ZrTiMn4 (C2/m)
functional: DFT-r2SCAN
per-atom electron population of the occupied Zr(4d) states: 3.3
zirconium 4d band centre (filled states only, Fermi level at zero): -1.74 eV
per-atom electron population of the occupied Ti(3d) states: 2.9
titanium 3d band centre (filled states only, Fermi level at zero): -1.37 eV
per-atom electron population of the occupied Mn(3d) states: 5.7
manganese 3d band centre (filled states only, Fermi level at zero): -2.78 eV

HfZrB₄ (Immm, #71)
functional: DFT-r2SCAN
volume-normalized absorption cross section of a small nanosphere in water (400–700 nm): 14 μm²/μm³
volume-normalized absorption cross section of a small nanosphere in water (700–1350 nm): 4.7 μm²/μm³

LaMg₂Cu₂Sn₂ (R3̄m, #166)
functional: DFT-r2SCAN
real part of the dielectric function at 633 nm: 6.6
optical dielectric constant (imaginary part, 633 nm): 12

LaRuGa (C2/m, #12)
functional: DFT-r2SCAN
average Bader volume of La: 22.7 Å^3
average Bader volume of Ru: 21.9 Å^3
average Bader volume of Ga: 20.7 Å^3

La2MgIrO6 (R-3)
functional: DFT-r2SCAN
fractional change in magnetic moment per fractional change in volume: 0.11
modulus of hydrostatic compression: 166 GPa

Pt4GaSi (P4/mmm)
functional: DFT-r2SCAN
bulk resistivity times mean free path along the axis where the product is largest: 17.3 ×10⁻¹⁶ Ω m²

La2PI2 (P-3m1)
functional: r2SCAN+rVV10
atomic volume: 35 Å³ per atom

In(SeH)Se (Pc)
functional: DFT-HSE06
theoretical VBM–CBM gap: 1.5 eV